Computed values

crystal, space group, functional, result
Mg2Ga2Se5, "Imm2, orthorhombic", r2SCAN, Fröhlich coupling constant for electrons 0.60; large electron polaron binding energy 19.8 meV; dimensionless Fröhlich parameter α (holes) 1.55; binding energy of the large hole polaron 52.8 meV; ε∞ (polaron model input) 5.50; static dielectric constant used in the polaron calculation 8.5
tetragonal PbTiO3, P4mm, r2SCAN, Fröhlich coupling constant for electrons 2.50; large electron polaron binding energy 165.7 meV; dimensionless Fröhlich parameter α (holes) 1.60; binding energy of the large hole polaron 106.0 meV; ε∞ (polaron model input) 5.94; static dielectric constant used in the polaron calculation 40.1
Ca2SiC2, "Ibam, orthorhombic", r2SCAN, Fröhlich coupling constant for electrons 0.91; large electron polaron binding energy 42.8 meV; dimensionless Fröhlich parameter α (holes) 0.92; binding energy of the large hole polaron 43.0 meV; average energy of the polar LO modes 46 meV; ε∞ (polaron model input) 9.32
NaLi2BiO4, Cmmm, PBEsol, Fröhlich coupling constant for electrons 2.37; large electron polaron binding energy 117.9 meV; dimensionless Fröhlich parameter α (holes) 6.55; ε∞ (polaron model input) 4.03; static dielectric constant used in the polaron calculation 42.4; average energy of the polar LO modes 48 meV
KBrF4, I4/mcm, r2SCAN, Fröhlich coupling constant for electrons 5.95; dimensionless Fröhlich parameter α (holes) 32.17; average energy of the polar LO modes 40 meV; ε∞ (polaron model input) 2.26; static dielectric constant used in the polaron calculation 5.6
CsBiO2, C2/c, r2SCAN, Fröhlich coupling constant for electrons 3.57; large electron polaron binding energy 137.7 meV; dimensionless Fröhlich parameter α (holes) 6.81; average energy of the polar LO modes 37 meV; ε∞ (polaron model input) 3.61; static dielectric constant used in the polaron calculation 11.7
NaSrP, Pnma, r2SCAN, Fröhlich coupling constant for electrons 1.37; large electron polaron binding energy 44.6 meV; dimensionless Fröhlich parameter α (holes) 1.62; binding energy of the large hole polaron 53.0 meV; average energy of the polar LO modes 32 meV; ε∞ (polaron model input) 6.71
Ca2MgP2, "Cmc2_1, orthorhombic", r2SCAN+rVV10, Fröhlich coupling constant for electrons 0.91; large electron polaron binding energy 36.7 meV; dimensionless Fröhlich parameter α (holes) 1.23; binding energy of the large hole polaron 50.3 meV; average energy of the polar LO modes 40 meV; static dielectric constant used in the polaron calculation 14.4
Be4IBrF6, "Cm, monoclinic", PBE, Fröhlich coupling constant for electrons 1.90; large electron polaron binding energy 153.0 meV; dimensionless Fröhlich parameter α (holes) 5.54; ε∞ (polaron model input) 2.22; static dielectric constant used in the polaron calculation 4.1; average energy of the polar LO modes 79 meV
Mg2Zn3Se5, R3m, PBE, Fröhlich coupling constant for electrons 0.42; large electron polaron binding energy 13.3 meV; dimensionless Fröhlich parameter α (holes) 1.24; binding energy of the large hole polaron 40.8 meV; ε∞ (polaron model input) 6.18; static dielectric constant used in the polaron calculation 9.4
γ-CuBr, F-43m, r2SCAN, Fröhlich coupling constant for electrons 0.68; large electron polaron binding energy 13.4 meV; dimensionless Fröhlich parameter α (holes) 1.71; binding energy of the large hole polaron 34.2 meV; average energy of the polar LO modes 20 meV; ε∞ (polaron model input) 5.10
IrBO3, "R-3c, rhombohedral", r2SCAN, Fröhlich coupling constant for electrons 0.57; large electron polaron binding energy 61.2 meV; average energy of the polar LO modes 110 meV; ε∞ (polaron model input) 6.05; static dielectric constant used in the polaron calculation 7.4